With HISS, we obtain for Os on Hf's site in monoclinic HfO2 in P21/c (net spin 1 μB at charge +3 and 2 μB at charge +2) (remark: the host also self-traps holes; such values missed their lab check) a vertical absorption energy for exciting a valence band electron to the defect at charge +3 of 1.59 eV. With DD-r2SCAN, we obtain for interstitial O in alpha-quartz SiO2 in P3221 (net spin 0 μB at charge 0 and 1 μB at charge -1) (remark: a lower electronic state was found; such values missed their lab check) an E_abs for electron photoemission to the conduction band from q = -1 (vertical) of 8.94 eV and a vertical transition energy for radiative hole capture, initial charge state -1 of 1.64 eV. With HISS, we obtain for substitutional S paired with N at an interstitial site in diamond cubic Si (μ_tot(q = +1) = 0 μB, μ_tot(q = 0) = 1 μB) (remark: depends on the cell's size; such values missed their lab check) an E_abs for electron photoemission to the conduction band from q = 0 (vertical) of 0.06 eV, a vertical transition energy for radiative hole capture, initial charge state 0 of 1.37 eV and a vertical absorption energy for exciting a valence band electron to the defect at charge +1 of 1.42 eV. With r2SCAN, we obtain for a Cr dopant on a Ga site in wurtzite GaN in P63mc, #186 (μ_tot(q = 0) = 3 μB, μ_tot(q = -1) = 4 μB) (remark: one charge would lose its carrier to a band; such energies were too low in their lab check) an E_abs for electron photoemission to the conduction band from q = -1 (vertical) of 0.25 eV and a vertical transition energy for radiative hole capture, initial charge state -1 of 2.12 eV.